Computed values

Crystal	Case	Theory	Remark	Result
m-ZrO₂	Os dopant on a Zr site, charge -3, spin 1/2, about C1 symmetry, nucleus: Zr with 7 O at 2.06 to 2.22 Å, 3.55 Å from the atom with the most spin	DD-PBE0 on HSE06 geometries	hardly checked against measurements for such a metal; this charge is never the stable one; the isotropic part lacks core polarization	axial hyperfine parameter b of ⁹¹Zr (defined by A∥ = a + 2b) -0.86 MHz
a 6-atom Mo cluster on bare monoclinic WO3(001)	unreacted with the surface	r²SCAN+rVV10	this method missed its lab check; may include a change of the surface itself; an atom lies within the surface; the flat form isn't level	E_upright/heaped − E_flat -1.40 eV
near-interface oxygen vacancy in a-La₂O₃/a-HfO₂	5.4 Å deep in a-HfO₂ from interface 1, bonded to 3 Hf, for E_F at the valence band edge of a-La₂O₃ and O₂ molecules as the reservoir	r²SCAN	one site in one model; not converged with the cell's size; not checked against measurements	formation energy (q = +1) 3.31 eV
HCl* → Cl* + H* on mixed Al/Rh-terminated RhAl(110), O-precovered at 8.9 per nm²	surface cell area 1.01 nm²	harmonic transition-state theory on rev-vdW-DF2	this method missed its lab check on clean surfaces' barriers; the surface itself rearranges; the saddle has no imaginary mode on a rigid slab; may include a further rebuilding of the surface	log₁₀(k_−1/s⁻¹), reverse step, per site with θ = 1 for each reacting adsorbate, T = 300 °C 2.2
reaction Ru(cymene)(chd)* → Ru(cyclo[C(CH(CH3)2)CHCHC(CH2)CHCH])(chd)* + H* on Ru(0001) precovered with 7.5 O per nm²	1.59 nm² cell, chd: 1,3-cyclohexadiene, cymene: p-cymene	rev-vdW-DF2	this method missed its lab check on clean surfaces' barriers; any barrier to entering the layer is left out	E_TS relative to the gas-phase reactant -0.64 eV
GaN	Li dopant on a Ga site adjacent to a B dopant on a Ga site, charge -1, spin 1/2, about C1 symmetry, nucleus: Ga with 4 N at 1.94 to 2.00 Å, 3.27 Å from the atom with the most spin	DD-PBE0 on HSE06 geometries	-	spin-up minus spin-down electron count in the atom's Voronoi cell -0.002 electrons
amorphous-phase Ga₂O₃	no defects introduced	r²SCAN with semicore states	such values missed their lab check; a learned potential made the glass	average magnitude of the ¹⁷O quadrupole coupling constant C_Q (mean of 8 melt-quenched structures) 5.15 MHz; ¹⁷O NMR quadrupolar coupling C_Q (mean absolute value, minimum over 8 melt-quench models) 5.00 MHz; mean absolute C_Q(¹⁷O), max. of 8 quenched samples 5.29 MHz; 1σ quench-to-quench scatter of the mean absolute C_Q of ¹⁷O (8 quenched samples) 0.09 MHz; mean size of the quadrupole coupling C_Q of ⁷¹Ga, mean over 8 quenched samples 18.0 MHz; gallium-71 mean absolute C_Q (min of 8 quenched samples) 17.4 MHz
AlN	Li dopant on an Al site, charge 0, spin 1, about Cs symmetry, nucleus: Al with 4 N at 1.87 to 1.91 Å, 1.89 Å from the atom with the most spin, mean of 2 alike	HSE06	-	²⁷Al quadrupolar coupling constant 5.22 MHz; asymmetry parameter η 0.44; spin-up minus spin-down electron count in the atom's Voronoi cell -0.003 electrons; spin-up minus spin-down s occupation in the atom's PAW sphere -0.003 electrons; p-projected spin magnetization within the atom's PAW sphere -0.005 electrons; atomic d spin population ρ_d (PAW sphere) 0.003 electrons
reaction CHC* → CH* + C* on Ru/Si-terminated CsCl-type RuSi(110) precovered with 14.4 Si per nm²	surface cell area 0.97 nm²	r²SCAN+rVV10//rev-vdW-DF2	the same calculation in rev-vdW-DF2 missed its lab check on clean surfaces' barriers; the surface itself rearranges; an adsorbed state may be short-lived	activation energy of the reverse reaction from the separately adsorbed products 2.80 eV
the gas-phase ligand exchange MoF5 + SiH3N(CH3)2 → Mo(N(CH3)2)F4 + SiH3F	-	PBE0-D3(BJ)//ωB97X-D3(BJ)	not checked against measurements	enthalpy of reaction at 298 K -129.5 kJ/mol
TiO₂:In,Sb (α-PbO₂ type, 1 In_Ti + 1 Sb_Ti per 16 f.u.)	most stable configuration found, fully relaxed cell	LDA	the same calculation in r2SCAN+rVV10 missed its lab check; the rutile cell can't hold a distortion that may lower it; these methods wrongly put other TiO2 phases below rutile; the α-PbO2-type cell's phonons weren't tested	ΔE vs. rutile -31.0 meV per formula unit
α-In₂Se₃-prototype monolayer AlInSeTe₂ (top to bottom Te-In-Se-Al-Te)	a polar form but with AbBaC stacking, at its own relaxed lattice constant, the polar form being the fourfold-metal-below one	r²SCAN+rVV10	not checked against measurements	total energy referenced to the polar state 10.35 meV per 5-atom cell
amorphous In-Ga-Zn oxide (In:Ga:Zn = 1:1:4)	Ga atom (bonded to 4 O; 3.71 Å from the defect) at interstitial H (charge +1; as a hydroxyl; nearest metals Zn at 2.4 Å, Zn at 2.4 Å, Zn at 2.4 Å, Zn at 2.6 Å and In at 2.7 Å)	LAK on r²SCAN geometries	such values missed their lab check; a learned potential made the glass; includes a lasting rearrangement of the glass	⁷¹Ga C_Q -13.2 MHz
TiSi₂(131) surface step SiHBr₃(ad) → SiHBr₂(ad) + Br(ad) (Strukturbericht C54, Si/Ti-terminated, cell edges a < b < c)	-	RPBE//rev-vdW-DF2	it probably has a faster way to split; further bonds break past the saddle	activation energy (E_a) relative to the adsorbed reactant state 0.08 eV; E_TS relative to the gas-phase reactant -0.09 eV
cubic ZnS (F-43m) with Al on 3.12% of the Zn sites (8.0×10²⁰ cm⁻³)	periodic array of neutral dopants, at the undoped r2SCAN lattice, no spin-orbit coupling	LAK on r²SCAN geometries	not checked against measurements	dopant scattering strength for electrons 1.17 eV from the band edge at scattering vector 0.58 Å⁻¹, as rms matrix element times cell volume 17 eV Å³
rutile SnO₂	Ni dopant on a Sn site, charge +1, spin 1/2, about C2v symmetry, nucleus: Sn with 6 O at 2.05 to 2.09 Å, 3.63 Å from the atom with the most spin, mean of 2 alike	PBEsol on HSE06 geometries	-	spin-up minus spin-down electron count in the atom's Voronoi cell -0.001 electrons